First-principles data

| crystal | case | theory | remark | result |
|---|---|---|---|---|
| WCl₅ adsorbed on Si(111)-(1×1)-H with monolayer H termination of the top Si atoms | coverage 0.87 per nm², intact | r2SCAN+rVV10 | - | sum of the net atomic Bader charges over the adsorbate -0.12 e; vacuum energy level shift on adsorption 0.58 eV; absolute Hirshfeld spin moment of the adsorbate 0.98 Bohr magnetons |
| Ru(CH₂C(CH)CH₂)(CO)₃ surface species on the Al-terminated (100) facet of RuAl | - | rev-vdW-DF2 | - | Bader net charge Q_ads -2.71 e; ΔWF on adsorption, 1.61 nm² per adsorbate 0.82 eV; highest unscaled harmonic adsorbate frequency ω_max 3071 cm⁻¹ |
| SiOC(CH₃)(CHC(CH₃)(O)) on the (111) surface of molybdenum | - | rev-vdW-DF2 | - | Bader net charge Q_ads -1.50 e; ΔWF on adsorption, 1.2 nm² per adsorbate -0.28 eV; highest unscaled harmonic adsorbate frequency ω_max 3032 cm⁻¹ |
| Al2Cl6 adsorbed on bare Cu(111) | coverage 1.14 per nm², intact | r2SCAN+rVV10 | partly dissociated, with a bond stretched by over 18%; at best metastable, as a reacted form is lower in r2SCAN+rVV10 | sum of the net atomic Bader charges over the adsorbate -0.27 e; ΔΦ 0.55 eV |
| SiHOC(CF₃)(CHC(CF₃)(O)) on the (211) surface of rhodium | - | rev-vdW-DF2 | some starts fell apart, so it may be short-lived | Bader net charge Q_ads 0.00 e; ΔWF on adsorption, 1.78 nm² per adsorbate 0.22 eV; highest unscaled harmonic adsorbate frequency ω_max 3095 cm⁻¹ |
| Ti(OiPr)4 adsorbed on β-Si3N4(0001) with 6.0 F and 6.0 NH per nm² | coverage 0.67 per nm², intact | r2SCAN+rVV10 | - | sum of the net atomic Bader charges over the adsorbate 0.06 e; vacuum energy level shift on adsorption -0.81 eV |
| benzene adsorbed on amorphous SiO2 with 4.1 F per nm² | coverage 0.69 per nm², intact | r2SCAN+rVV10 | one small patch, and a learned potential made the glass; the surface is metastable, as it has a lower form | sum of the net atomic Bader charges over the adsorbate 0.04 e; vacuum energy level shift on adsorption -0.08 eV |
| RuCpEt(CO)2 adsorbed on bare monoclinic WO3(001) | coverage 0.92 per nm², intact | r2SCAN+rVV10 | - | sum of the net atomic Bader charges over the adsorbate 0.06 e; vacuum energy level shift on adsorption -1.33 eV |
| IrF₆ on F-precovered Ir(111) (9.7 F/nm²) | 1.03 nm² cell | rev-vdW-DF2 | - | Bader net charge Q_ads -0.68 e; Δφ on adsorption 0.29 eV; highest unscaled harmonic adsorbate frequency ω_max 669 cm⁻¹ |
| ZnCl adsorbed on the Ni (111) facet | - | rev-vdW-DF2 | - | Bader net charge Q_ads 0.06 e; ΔWF on adsorption, 0.85 nm² per adsorbate 0.94 eV; highest unscaled harmonic adsorbate frequency ω_max 408 cm⁻¹ |
| CoCp2 adsorbed on bare cubic TaN(100), distorted | coverage 0.65 per nm², intact | r2SCAN+rVV10 | the program warned about an electronic state; partly dissociated, with a bond stretched by over 18%; the thin slab distorts; the surface is metastable, as it has a lower form | sum of the net atomic Bader charges over the adsorbate -1.08 e; ΔΦ -0.08 eV; absolute Hirshfeld spin moment of the adsorbate 0.04 Bohr magnetons |
| CH2C adsorbed on Si-terminated NiSi2(111) | - | rev-vdW-DF2 | - | Bader net charge Q_ads -1.83 e; ΔWF on adsorption, 1.15 nm² per adsorbate -0.13 eV; highest unscaled harmonic adsorbate frequency ω_max 2992 cm⁻¹ |
| CH₃CH₂CH₂CH adsorbed on the Ru (101̄5) facet | - | rev-vdW-DF2 | - | Bader net charge Q_ads -0.31 e; ΔWF on adsorption, 1.35 nm² per adsorbate -0.47 eV; highest unscaled harmonic adsorbate frequency ω_max 3006 cm⁻¹ |
| HCO* on Si-terminated TiSi₂(021) (C49 phase, cell with a < c < b) | - | rev-vdW-DF2 | - | Bader net charge Q_ads -0.92 e; ΔWF on adsorption, 1.36 nm² per adsorbate -0.19 eV; highest unscaled harmonic adsorbate frequency ω_max 2900 cm⁻¹ |
| Ga(NMe2)3 adsorbed on fluorinated bixbyite In2O3(111), with 10.1 F per nm² | coverage 0.56 per nm², intact | r2SCAN+rVV10 | the gap nearly closes, so it's sensitive to the cell and method; one of several forms of this termination; a bond of the surface opens | sum of the net atomic Bader charges over the adsorbate 0.49 e; vacuum energy level shift on adsorption -0.92 eV |
| CH₃Cl adsorbed on the hydroxylated (0001) surface of α-Al₂O₃, with 15.3 bridging OH groups per nm² | coverage 0.73 per nm², intact | r2SCAN+rVV10 | - | sum of the net atomic Bader charges over the adsorbate 0.01 e; vacuum energy level shift on adsorption 0.04 eV |
| atomic N adsorbed on amorphous HfO2 with 6.7 F per nm² | coverage 0.84 per nm² | r2SCAN+rVV10 | one small patch, and a learned potential made the glass; the surface is metastable, as it has a lower form; a bond of the surface opens | sum of the net atomic Bader charges over the adsorbate -0.50 e; vacuum energy level shift on adsorption 0.35 eV; absolute Hirshfeld spin moment of the adsorbate 0.62 Bohr magnetons |
| surface-bound Al(CH₃)₂BrCl on aluminum-terminated Al₃Ti(110) | - | rev-vdW-DF2 | - | Bader net charge Q_ads -0.90 e; ΔWF on adsorption, 1.4 nm² per adsorbate 0.25 eV; highest unscaled harmonic adsorbate frequency ω_max 3014 cm⁻¹ |
| acetic acid adsorbed on hydroxylated β-Ga2O3(010), with 5.8 terminal OH and 5.8 bridging OH per nm² | coverage 0.73 per nm², intact | r2SCAN+rVV10 | - | sum of the net atomic Bader charges over the adsorbate -0.01 e; vacuum energy level shift on adsorption -0.12 eV |
| SOCl2 adsorbed on hydroxylated monoclinic ZrO2(-111), with 4.5 bridging OH per nm² | coverage 0.75 per nm², intact | r2SCAN+rVV10 | at best metastable, as a reacted form is lower in r2SCAN+rVV10 | sum of the net atomic Bader charges over the adsorbate -0.11 e; vacuum energy level shift on adsorption 0.16 eV |
| PH₃ on OH-terminated 4H-SiC(0001), all top-layer Si dangling bonds capped by OH | coverage 1.02 per nm², intact | r2SCAN+rVV10 | an idealized termination | sum of the net atomic Bader charges over the adsorbate 0.02 e; vacuum energy level shift on adsorption -0.12 eV |
| atomic F adsorbed on Si-terminated tetragonal MoSi2(112) precovered with 9.7 F per nm² | 1.24 nm² cell | rev-vdW-DF2 | the surface itself rearranges; may include a further rebuilding of the surface | Bader net charge Q_ads -0.84 e; Δφ on adsorption 0.15 eV; highest unscaled harmonic adsorbate frequency ω_max 638 cm⁻¹ |
| BH₃ on the TiN(111) surface passivated by a complete layer of NH where the next N layer would be | coverage 1.08 per nm², intact | r2SCAN+rVV10 | an idealized termination; a bond of the surface opens | sum of the net atomic Bader charges over the adsorbate 0.01 e; ΔΦ 1.30 eV |
| CH₃NCH adsorbed on Si-terminated IrSi(011) (axes b < a < c) | - | rev-vdW-DF2 | - | Bader net charge Q_ads -0.50 e; ΔWF on adsorption, 1.57 nm² per adsorbate -0.59 eV; highest unscaled harmonic adsorbate frequency ω_max 3026 cm⁻¹ |
| O(ads) on bare Re(0001), atomic adsorption | coverage 0.95 per nm² | r2SCAN+rVV10 | - | sum of the net atomic Bader charges over the adsorbate -1.06 e; ΔΦ 0.01 eV; absolute Hirshfeld spin moment of the adsorbate 0.00 Bohr magnetons |
| SiPh(OMe)3 adsorbed on W(110), with half a layer of O in threefold hollows (2×1) | coverage 0.59 per nm², intact | r2SCAN+rVV10 | - | sum of the net atomic Bader charges over the adsorbate 0.07 e; ΔΦ -0.93 eV |
| ClF₃/AlN(0001) with NH₂ and NH₃ on the top-layer Al atoms in a 3:1 ratio | coverage 1.00 per nm², intact | r2SCAN+rVV10 | the slab has an unscreened polarization field; at best metastable, as a reacted form is lower in r2SCAN+rVV10 | sum of the net atomic Bader charges over the adsorbate -0.39 e; vacuum energy level shift on adsorption 1.29 eV |
| adsorbed SiCl₄ on rutile SnO₂(110) after fluorination to 4.7 terminal plus 4.7 bridging F per nm² | coverage 0.78 per nm², intact | r2SCAN+rVV10 | at best metastable, as a reacted form is lower in r2SCAN+rVV10 | sum of the net atomic Bader charges over the adsorbate 0.04 e; vacuum energy level shift on adsorption -0.16 eV |
| CH₂NC(ads) on NiSi(111) with Ni/Si termination | - | rev-vdW-DF2 | - | Bader net charge Q_ads -1.90 e; ΔWF on adsorption, 1.16 nm² per adsorbate -0.32 eV; highest unscaled harmonic adsorbate frequency ω_max 3024 cm⁻¹ |
| AlEt3 adsorbed on bare Co(0001) | coverage 1.19 per nm², intact | r2SCAN+rVV10 | partly dissociated, with a bond stretched by over 18%; at best metastable, as a reacted form is lower in r2SCAN+rVV10; some Bader basins are ill defined | sum of the net atomic Bader charges over the adsorbate 0.25 e |
| atomic F adsorbed on bare hexagonal La2O3(0001) | coverage 0.83 per nm² | r2SCAN+rVV10 | - | sum of the net atomic Bader charges over the adsorbate -0.81 e; vacuum energy level shift on adsorption 0.15 eV; absolute Hirshfeld spin moment of the adsorbate 0.01 Bohr magnetons |